r2SCAN+rVV10 run on monoclinic CrBrCl2 (C2/m, No. 12) (remark: the magnetic order is undecided) finished: net magnetic moment μ = 0.75 μB/atom
r2SCAN run on triclinic Tl4SnSe3S (P-1, No. 2) finished: net magnetic moment μ = 0.00 μB/atom
r2SCAN run on NiIn2Sn (P4/nmm), no spin finished: mean atomic volume = 21.8 A^3/atom
r2SCAN+rVV10 run on orthorhombic Cs3Mg2ZnBi3 (Cmme, No. 67) finished: K0 = 20 GPa